DFT results

| Crystal | Space group | Theory | ΔEf [eV per atom] | experimental value |
|---|---|---|---|---|
| BaMg₂Sb₂ | P-3m1 | r²SCAN+rVV10 | -0.96 | - |
| TiNb₃S₆ | P6₃22 | r2SCAN meta-GGA | -1.47 | - |
| AuSn₂SiAs₃ | Pc | r²SCAN+rVV10 | 0.01 | - |
| BiGa3O6 | C2/c | r2SCAN meta-GGA | -1.86 | - |
| PbFCl-type praseodymium oxychloride | - | r²SCAN+rVV10 | -3.44 | formation enthalpy = -242 kcal/mol (298 K) |
| Mo₄B | P4/mmm | r2SCAN meta-GGA | 0.09 | - |
| CoBTe₃ | C2/m | r²SCAN+rVV10 | 0.11 | - |
| LaHfNbO₅ | Pbca | r2SCAN meta-GGA | -3.42 | - |
| CoNi₇ | P-6m2 | r2SCAN meta-GGA | 0.04 | - |
| RuNbO5 | P21/c | HSE06+D3 | -1.71 | - |
| GaSi3N5 | Pm | r2SCAN meta-GGA | -1.07 | - |
| Ca₃Al₂Si₃O₁₂ | Ia-3d | r2SCAN meta-GGA | -3.31 | formation enthalpy = -6624.9 kJ/mol (grossular, 298 K) |
| SrCeBiAuO₆ | Pm | r2SCAN meta-GGA | -2.12 | - |
| LaNiBi | P63/mmc | r2SCAN meta-GGA | -0.70 | - |
| Al₂VSi₂O₈ | P-3 | r²SCAN+U | -3.06 | - |
| Hf₂Al₅Ge | P-4m2 | r2SCAN meta-GGA | -0.42 | - |
| Nb₆Mn₆Ge₄BAs | P-62m | r2SCAN meta-GGA | -0.46 | - |
| Sr₂LaAlO₅ | Fmmm | r2SCAN meta-GGA | -3.32 | - |
| Ti₃BO | Pnma | DFT (PBEsol) | -1.50 | - |
| Sc3Se5 | P-1 | r²SCAN+rVV10 | -1.81 | - |
| As2O3 | Cc | HSE06+D3 | -1.18 | As2O3 (porcelain-like): formation enthalpy = -156.4 kcal/mol (from crystalline arsenic) |
| Ni₂Pd₆Sb | Immm | r2SCAN meta-GGA | -0.12 | - |
| Mn8Si | Fmm2 | r2SCAN meta-GGA | -0.07 | - |
| cadmium selenide | P3₂21 | r²SCAN+rVV10 | -0.67 | CdSe (α, P63mc): formation enthalpy = -136.4 kJ/mol (298.15 K, emf) |